Simulation summary

Task: estimate the r2SCAN+rVV10 shifted to the HSE06 gap result for Cs2Pb2ICl5 (Amm2, orthorhombic).
Answer: refractive index in the long-wavelength limit 1.97, electronic part of the relative permittivity (ε_el) 3.89, refractive index n (λ = 589 nm) 2.09, birefringence in the long-wavelength limit 0.153, birefringence value (Δn) at λ = 589 nm 0.234 and direct absorption edge (α = 1 μm⁻¹) 2.80 eV

Task: estimate the r2SCAN shifted to the HSE06 gap result for Pb2ZnSi2O7 (P-421m).
Answer: refractive index in the long-wavelength limit 1.92, electronic part of the relative permittivity (ε_el) 3.67, refractive index n (λ = 589 nm) 1.96, birefringence in the long-wavelength limit 0.029, birefringence value (Δn) at λ = 589 nm 0.031 and V-number 32

Q: What does r2SCAN+rVV10 shifted to the HSE06 gap give for Na3Pb2PaSe6 (C2/m, monoclinic)?
A: The refractive index in the long-wavelength limit is 2.62, the electronic part of the relative permittivity (ε_el) is 6.86, the refractive index n (λ = 589 nm) is 2.86, the birefringence in the long-wavelength limit is 0.245, the birefringence value (Δn) at λ = 589 nm is 0.352 and the direct absorption edge (α = 1 μm⁻¹) is 2.66 eV.

Task: estimate the r2SCAN shifted to the HSE06 gap result for K2Na2OsO6 (C2/m, monoclinic).
Answer: refractive index in the long-wavelength limit 2.12, electronic part of the relative permittivity (ε_el) 4.50, refractive index n (λ = 589 nm) 2.33, birefringence in the long-wavelength limit 0.053, birefringence value (Δn) at λ = 589 nm 0.093 and direct absorption edge (α = 1 μm⁻¹) 2.81 eV

Q: What does r2SCAN shifted to the HSE06 gap give for Sr4Y3F17 (P1, triclinic)?
A: The refractive index in the long-wavelength limit is 1.52, the electronic part of the relative permittivity (ε_el) is 2.32, the refractive index n (λ = 589 nm) is 1.53, the birefringence in the long-wavelength limit is 0.002, the birefringence value (Δn) at λ = 589 nm is 0.002 and the V-number is 110.

Task: estimate the r2SCAN shifted to the HSE06 gap result for LiGdRhSb (F-43m, cubic).
Answer: refractive index in the long-wavelength limit 4.15, electronic part of the relative permittivity (ε_el) 17.2, refractive index n (λ = 589 nm) 4.32, direct absorption edge (α = 1 μm⁻¹) 1.31 eV, calculated absorption onset relative to the band gap 0.28 eV and direct absorption edge (α = 10 μm⁻¹) 1.35 eV

Task: estimate the r2SCAN shifted to the HSE06 gap result for Rb3LaAs2O6 (P-3m1, trigonal).
Answer: refractive index in the long-wavelength limit 1.79, electronic part of the relative permittivity (ε_el) 3.19, refractive index n (λ = 589 nm) 1.82, birefringence in the long-wavelength limit 0.065, birefringence value (Δn) at λ = 589 nm 0.074 and V-number 30

Q: What does r2SCAN+U shifted to the HSE06 gap give for Cu2ScCrO4 (P-3m1, trigonal)?
A: The refractive index in the long-wavelength limit is 2.29, the electronic part of the relative permittivity (ε_el) is 5.23, the refractive index n (λ = 589 nm) is 2.41, the birefringence in the long-wavelength limit is 0.179, the birefringence value (Δn) at λ = 589 nm is 0.227 and the V-number is 14.

Task: estimate the r2SCAN+U shifted to the HSE06 gap result for Ba2Ac2Mn4O11 (Cmmm, orthorhombic).
Answer: refractive index in the long-wavelength limit 2.34, electronic part of the relative permittivity (ε_el) 5.47, refractive index n (λ = 589 nm) 2.63, birefringence in the long-wavelength limit 0.091, birefringence value (Δn) at λ = 589 nm 0.189 and direct absorption edge (α = 1 μm⁻¹) 2.36 eV

Q: What does r2SCAN+rVV10 shifted to the HSE06 gap give for C3H6F3O3SSe2 (P-1, triclinic)?
A: The refractive index in the long-wavelength limit is 1.92, the electronic part of the relative permittivity (ε_el) is 3.70, the refractive index n (λ = 589 nm) is 2.39, the birefringence in the long-wavelength limit is 0.391, the birefringence value (Δn) at λ = 589 nm is 1.300 and the direct absorption edge (α = 1 μm⁻¹) is 1.93 eV.

Task: estimate the r2SCAN shifted to the HSE06 gap result for CuCo4AlSe8 (F-43m, cubic).
Answer: refractive index in the long-wavelength limit 3.53, electronic part of the relative permittivity (ε_el) 12.5, refractive index n (λ = 589 nm) 4.81, direct absorption edge (α = 1 μm⁻¹) 1.87 eV, calculated absorption onset relative to the band gap 0.77 eV and direct absorption edge (α = 10 μm⁻¹) 1.94 eV

Q: What does r2SCAN+rVV10 shifted to the HSE06 gap give for K3Ho3US8 (R-3m, rhombohedral)?
A: The refractive index in the long-wavelength limit is 2.06, the electronic part of the relative permittivity (ε_el) is 4.24, the refractive index n (λ = 589 nm) is 2.13, the birefringence in the long-wavelength limit is 0.141, the birefringence value (Δn) at λ = 589 nm is 0.177 and the V-number is 18.

Q: What does r2SCAN shifted to the HSE06 gap give for K2BaCe3O8 (R3m)?
A: The refractive index in the long-wavelength limit is 1.89, the electronic part of the relative permittivity (ε_el) is 3.55, the refractive index n (λ = 589 nm) is 1.94, the birefringence in the long-wavelength limit is 0.167, the birefringence value (Δn) at λ = 589 nm is 0.190 and the V-number is 24.

Q: What does r2SCAN+U shifted to the HSE06 gap give for Ba2UCmO6 (Fm-3m, cubic)?
A: The refractive index in the long-wavelength limit is 2.06, the electronic part of the relative permittivity (ε_el) is 4.23, the refractive index n (λ = 589 nm) is 2.11, the V-number is 25, the direct absorption edge (α = 1 μm⁻¹) is 4.20 eV and the calculated absorption onset relative to the band gap is 0.31 eV.

Task: estimate the r2SCAN+rVV10 shifted to the HSE06 gap result for Na2LaPuSe4 (P2/m).
Answer: refractive index in the long-wavelength limit 2.28, electronic part of the relative permittivity (ε_el) 5.20, refractive index n (λ = 589 nm) 2.40, birefringence in the long-wavelength limit 0.163, birefringence value (Δn) at λ = 589 nm 0.216 and direct absorption edge (α = 1 μm⁻¹) 2.67 eV

Q: What does r2SCAN+U+rVV10 shifted to the HSE06 gap give for CoAl2Br8 (C2/m, monoclinic)?
A: The refractive index in the long-wavelength limit is 1.83, the electronic part of the relative permittivity (ε_el) is 3.35, the refractive index n (λ = 589 nm) is 1.87, the birefringence in the long-wavelength limit is 0.058, the birefringence value (Δn) at λ = 589 nm is 0.066 and the V-number is 30.